Calculated properties

Q: What does TASK give for near-interface oxygen vacancy in a-Al2O3/a-InGaZnO4 (site in the amorphous InGaZnO4 film, 6.6 Å off interface 2, bonds to 2 gallium, 1 indium and 1 zinc) (remark: one site in one model; includes a wider rearrangement of the stack; not converged with the cell's size; a lower structure may be missing; the same calculation in HSE06 missed its lab check)?
A: The U_eff = E(q+1) + E(q−1) − 2E(q) at q = +1 is -0.97 eV.

Q: What does hybrid DFT (HSE06) give for N on O's site in amorphous InGaZnO4 of low density (5.53 g/cm³) (at an O site originally bonded to In at 2.13 Å, In at 2.16 Å, In at 2.22 Å, In at 2.34 Å) (remark: a learned potential made the glass; not checked against measurements, and a related check on crystals missed; a single hole may be bound too weakly; one site in one model)?
A: The correlation energy U is -0.10 eV.

Task: estimate the hybrid DFT (HSE06) result for the nitrogen-on-oxygen substitutional defect in amorphous indium-gallium-zinc oxide (In:Ga:Zn molar ratio of 2:1:1) (O site originally coordinated by Ga (1.87 Å) and two In (2.10 and 2.25 Å)) (remark: a learned potential made the glass; not checked against measurements, and a related check on crystals missed; a single hole may be bound too weakly; one site in one model).
Answer: correlation energy U -0.22 eV

Q: What does HISS give for a self-trapped hole center in the peroxide configuration (q = +2) in amorphous In-Ga-Zn oxide (2:3:1 cation ratio) (residing within a few Å of an O atom with states at the top of the valence band, original first shell: 2 Zn at 1.92 and 1.94 Å, 1 In at 2.02 Å) (remark: a learned potential made the glass; not checked against measurements, and a related check on crystals missed; a single hole may be bound too weakly; one site in one model)?
A: The correlation energy U is -0.27 eV.

Task: estimate the DD-PBE0 result for O interstitial in amorphous Ga2O3 (peroxo species when q = 0, r(O–Ga) = 1.93, 2.05 Å and, for the partner atom, r(O′–Ga) = 1.85, 2.02 Å) (remark: a learned potential made the glass; not checked against measurements, and a related check on crystals missed; a single hole may be bound too weakly; one site in one model).
Answer: correlation energy U -0.75 eV

Task: estimate the hybrid DFT (HSE06) result for nitrogen incorporated in place of oxygen in an amorphous In-Zn-O network (In-to-Zn ratio of 2 to 1) (at the oxygen site whose three bonds to indium measured 2.04, 2.05 and 2.11 Å before defect formation) (remark: a learned potential made the glass; not checked against measurements, and a related check on crystals missed; a single hole may be bound too weakly; one site in one model; includes a lasting rearrangement of the glass).
Answer: correlation energy U 0.21 eV

Q: What does HSE06 (relaxed in HSE06) give for interstitial O in amorphous In-Ga oxide (In:Ga = 1:1) (at a site where it rests at charge 0 as a peroxide ion, with O bonded to Ga at 1.93 Å, and O bonded to Ga at 1.87 Å, Ga at 1.91 Å) (remark: a learned potential made the glass; not checked against measurements, and a related check on crystals missed; one site in one model)?
A: The correlation energy U is -0.36 eV.

Q: What does HSE06 (relaxed in HSE06) give for a self-trapped hole center in the peroxide configuration (q = +2) in amorphous In-Ga-Zn oxide (1:3:2 cation ratio) (residing within a few Å of an O atom with states at the top of the valence band, original first shell: 2 Zn at 1.89 and 1.98 Å, 1 In at 2.04 Å) (remark: a learned potential made the glass; not checked against measurements, and a related check on crystals missed; one site in one model)?
A: The correlation energy U is -0.03 eV.

Task: estimate the TASK result for interstitial H near the interface of SiO2 on Si(001) (model 2) (5.3 Å into the amorphous SiO2 from interface 1, bonded to 1 O at charge +1, bonded to 1 Si at charge -1) (remark: one site in one model; its depth differs with its charge; the same calculation in HSE06 missed its lab check).
Answer: U_eff = E(q+1) + E(q−1) − 2E(q) at q = 0 -0.70 eV

Q: What does HSE06 (relaxed in HSE06) give for nitrogen incorporated in place of oxygen in an amorphous In-Ga-O network (In-to-Ga ratio of 3 to 1) (at an O position whose bonds measured 1.81 and 1.99 Å to Ga and 2.10 Å to In before the defect was introduced) (remark: a learned potential made the glass; not checked against measurements, and a related check on crystals missed; one site in one model; includes a lasting rearrangement of the glass)?
A: The correlation energy U is -0.77 eV.

Task: estimate the hybrid DFT (HSE06) result for an O vacancy near the amorphous Al2O3/β-Ga2O3(-201) interface (distance to interface 2 = 4.4 Å, in a-Al2O3, Al coordination number 3) (remark: one site in one model; a nearby site is lower; a lower state of another sort isn't counted; a lower structure may be missing; this method missed its lab check).
Answer: U_eff = E(q+1) + E(q−1) − 2E(q) at q = +1 0.54 eV

Q: What does HISS give for a vacant N site near the interface of Si3N4 on both polar faces of GaN (a-Si3N4/GaN(000-1) N-face, interface 2, 5.3 Å into the a-Si3N4, site bonded to 3 Si) (remark: one site in one model; includes a wider rearrangement of the stack; the defect moves or rebonds away from this site; not converged with the cell's size; the same calculation in HSE06 missed its lab check)?
A: The U_eff = E(q+1) + E(q−1) − 2E(q) at q = +2 is -0.91 eV.

Task: estimate the DFT (r2SCAN) result for near-interface oxygen vacancy in a-Al2O3/a-SiO2 (distance to interface 2 = 0.5 Å, in a-Al2O3, Al coordination number 3) (remark: one site in one model; includes a wider rearrangement of the stack; not converged with the cell's size; a lower structure may be missing; the same calculation in HSE06 missed its lab check).
Answer: U_eff = E(q+1) + E(q−1) − 2E(q) at q = +1 -0.99 eV

Q: What does DD-PBE0 give for N on O's site in amorphous In-Ga oxide (In:Ga = 1:2) (at an O site originally bonded to Ga at 1.82 Å, In at 2.10 Å, In at 2.21 Å) (remark: a learned potential made the glass; not checked against measurements, and a related check on crystals missed; a single hole may be bound too weakly; one site in one model)?
A: The correlation energy U is 0.74 eV.

Task: estimate the DFT (r2SCAN) result for oxygen interstitial (O_i) in a-In-Ga-Zn-O with In:Ga:Zn = 2:1:3 (at a site where it rests at charge 0 as a peroxide ion, with O bonded to Zn at 1.95 Å, Zn at 2.13 Å, In at 2.24 Å, and O bonded to Zn at 2.02 Å, Ga at 2.16 Å, Zn at 2.47 Å) (remark: a learned potential made the glass; not checked against measurements, and a related check on crystals missed; a single hole may be bound too weakly; one site in one model; includes a lasting rearrangement of the glass; a lower form of another sort isn't counted).
Answer: correlation energy U -0.85 eV

Task: estimate the DFT (r2SCAN) result for an Al dangling bond (backed by three N) near the interface of Si3N4 on the polar faces of Al0.25Ga0.75N (0.7 Å into the Al0.25Ga0.75N from interface 1, the metal face, (0001), of Al0.25Ga0.75N against Si3N4) (remark: one site in one model; the same calculation in HSE06 failed its lab check on Si and SiC).
Answer: U_eff = E(q+1) + E(q−1) − 2E(q) at q = 0 0.89 eV

Task: estimate the hybrid DFT (HSE06) result for oxygen interstitial (O_i) in a-In-Ga-Zn-O with In:Ga:Zn = 3:2:1 (site hosting a peroxide anion at net defect charge 0, cation–O distances 1.86 Å (Ga) and 2.18 Å (In) for one atom, 2.16 Å (Ga) and 2.17 Å (In) for the other) (remark: a learned potential made the glass; not checked against measurements, and a related check on crystals missed; a single hole may be bound too weakly; one site in one model; includes a lasting rearrangement of the glass).
Answer: correlation energy U -0.79 eV

Q: What does DD-PBE0 give for an O2 molecule at an interstitial site in amorphous InGaZnO with an In:Ga:Zn ratio of 3:1:1 (void-adjacent site whose q = 0 configuration is triplet O2 with neither O metal-bound) (remark: a learned potential made the glass; not checked against measurements, and a related check on crystals missed; one site in one model)?
A: The correlation energy U is -0.35 eV.

Task: estimate the DFT (r2SCAN) result for interstitial O in amorphous In-Ga-Zn oxide (In:Ga:Zn = 4:1:1) (at a site where it rests at charge 0 as a peroxide ion, with O bonded to Ga at 1.94 Å, Zn at 2.11 Å, In at 2.47 Å, and O bonded to In at 2.25 Å, In at 2.29 Å) (remark: a learned potential made the glass; not checked against measurements, and a related check on crystals missed; a single hole may be bound too weakly; one site in one model).
Answer: correlation energy U 0.26 eV

Task: estimate the HISS result for hydrogen interstitial near the heterointerface of an amorphous Al2O3 film on amorphous InGaZn4O7 (amorphous Al2O3 layer, 4.5 Å away from interface 1, bonded to 1 oxygen when the charge is +1 and to 2 aluminum when it is -1) (remark: one site in one model; the same calculation in HSE06 missed its lab check).
Answer: U_eff = E(q+1) + E(q−1) − 2E(q) at q = 0 -3.62 eV

Q: What does HSE06 (relaxed in HSE06) give for nitrogen incorporated in place of oxygen in an amorphous In-Zn-O network (In-to-Zn ratio of 5 to 1) (at an O position whose bonds measured 1.86 and 1.98 Å to Zn and 2.04 Å to In before the defect was introduced) (remark: a learned potential made the glass; not checked against measurements, and a related check on crystals missed; one site in one model)?
A: The correlation energy U is 0.71 eV.

Q: What does DFT (r2SCAN) give for O_i defect in amorphous In-Ga oxide, cation ratio In:Ga = 2:1 (local structure when q = 0: peroxide unit, one O bound to Ga/In at 1.98/2.26 Å, the other to In/In at 2.22/2.24 Å) (remark: a learned potential made the glass; not checked against measurements, and a related check on crystals missed; a single hole may be bound too weakly; one site in one model)?
A: The correlation energy U is -0.56 eV.

Q: What does DD-PBE0 give for interstitial O in amorphous In-Zn oxide (In:Zn = 1:1) (at a site where it rests at charge 0 as a peroxide ion, with O bonded to Zn at 2.12 Å, In at 2.19 Å, and O bonded to In at 2.25 Å, In at 2.34 Å, In at 2.55 Å) (remark: a learned potential made the glass; not checked against measurements, and a related check on crystals missed; a single hole may be bound too weakly; one site in one model; includes a lasting rearrangement of the glass)?
A: The correlation energy U is -1.07 eV.

Q: What does hybrid DFT (HSE06) give for a single N-for-O substitution in amorphous-phase In2O3 (at the oxygen site whose three bonds to indium measured 2.09, 2.14 and 2.17 Å before defect formation) (remark: a learned potential made the glass; not checked against measurements, and a related check on crystals missed; a single hole may be bound too weakly; one site in one model)?
A: The correlation energy U is -0.21 eV.

Q: What does TASK give for an O vacancy close to the interface between SiO2 and 4H-SiC(1-100) (distance to interface 2 = 5.5 Å, in a-SiO2, Si coordination number 2) (remark: one site in one model; the same calculation in HSE06 missed its lab check)?
A: The U_eff = E(q+1) + E(q−1) − 2E(q) at q = +1 is -1.04 eV.

Task: estimate the DD-PBE0 result for the nitrogen-on-oxygen substitutional defect in amorphous indium-gallium-zinc oxide (In:Ga:Zn molar ratio of 10:1:1) (at the oxygen site whose three bonds to indium measured 2.01, 2.12 and 2.14 Å before defect formation) (remark: a learned potential made the glass; not checked against measurements, and a related check on crystals missed; a single hole may be bound too weakly; one site in one model).
Answer: correlation energy U 0.21 eV

Q: What does HSE06 (relaxed in HSE06) give for O_i defect in amorphous In-Zn oxide, cation ratio In:Zn = 1:3 (at a site where it rests at charge 0 as a peroxide ion, with O bonded to Zn at 2.08 Å, In at 2.27 Å, and O bonded to Zn at 2.02 Å, Zn at 2.02 Å, Zn at 2.05 Å) (remark: a learned potential made the glass; not checked against measurements, and a related check on crystals missed; one site in one model; includes a lasting rearrangement of the glass)?
A: The correlation energy U is -1.05 eV.

Q: What does HISS give for N on O's site in amorphous Ga-Zn oxide (Ga:Zn = 1:5) (at an O site originally bonded to Zn at 1.82 Å, Zn at 2.05 Å, Zn at 2.12 Å, Zn at 2.18 Å) (remark: a learned potential made the glass; not checked against measurements, and a related check on crystals missed; a single hole may be bound too weakly; one site in one model)?
A: The correlation energy U is 0.97 eV.

Q: What does DFT (r2SCAN) give for interstitial H near the monoclinic HfO2(001)/amorphous SiO2 interface (amorphous SiO2 layer, 3.4 Å away from interface 2, bonded to 1 oxygen when the charge is +1 and to 1 silicon when it is -1) (remark: one site in one model; its depth differs with its charge; the same calculation in HSE06 missed its lab check)?
A: The U_eff = E(q+1) + E(q−1) − 2E(q) at q = 0 is -2.82 eV.

Task: estimate the HISS result for interstitial O in amorphous Ga-Zn oxide (Ga:Zn = 5:1) (at a site where it rests at charge 0 as a peroxide ion, with O bonded to Ga at 1.90 Å, Ga at 2.23 Å, Zn at 2.36 Å, and O bonded to Ga at 1.96 Å, Ga at 2.08 Å) (remark: a learned potential made the glass; not checked against measurements, and a related check on crystals missed; a single hole may be bound too weakly; one site in one model).
Answer: correlation energy U -0.85 eV

Task: estimate the DD-PBE0 result for oxygen interstitial (O_i) in a-In-Ga-Zn-O with In:Ga:Zn = 4:2:3 (at a site where it rests at charge 0 as a peroxide ion, with O bonded to Zn at 1.91 Å, Zn at 2.05 Å, and O bonded to In at 2.13 Å, In at 2.28 Å, In at 2.52 Å) (remark: a learned potential made the glass; not checked against measurements, and a related check on crystals missed; a single hole may be bound too weakly; one site in one model).
Answer: correlation energy U -1.58 eV

Q: What does HISS give for a Ga vacancy near the interface of Al2O3 on GaN(0001) (1.6 Å into the GaN from interface 2 (N-face (000-1) GaN against Al2O3), site bonded to 4 N) (remark: one site in one model; not converged with the cell's size; the same calculation in HSE06 missed its lab check)?
A: The U_eff = E(q+1) + E(q−1) − 2E(q) at q = -2 is 0.68 eV.